Computed values

beta-Li$_{3}$Sb, +1.2% (111) biaxial strain
functional: GGA-PBEsol
mean electron mass: 0.36 m_e

W4SSe6Te (Cm), -0.75% biaxial strain in the (100) plane
functional: optB88-vdW
remark: doubtful
mean electron mass: 0.50 m_e

Ti$_{2}$CaSrO$_{6}$ (I-42m, #121), +1.6% (001) biaxial strain
functional: LDA
remark: doubtful
mean electron mass: 1.37 m_e

ordered CdS$_{0.6}$Se$_{0.4}$ (R3m, #160), biaxially strained by +3% in the (0001) plane, cell otherwise fixed
functional: GGA-PBEsol
mean electron mass: 0.07 m_e

2H-SiC (P6$_{3}$mc, #186)
functional: SCAN
mean electron mass: 0.35 m_e
measured: SiC (alpha, wurtzite, P63mc): electron mass = 0.6 m_e (300 K)

ordered TlCl$_{0.5}$I$_{0.5}$ (Amm2, #38)
functional: WC
mean electron mass: 0.32 m_e

LaYAl2O6 (I-42m), -3.6% uniaxial strain along [100]
functional: LDA
mean electron mass: 0.63 m_e

InKCs$_{2}$I$_{6}$ (Fm-3m, #225), +2.4% (001) biaxial strain
functional: GGA-PBE
mean electron mass: 0.35 m_e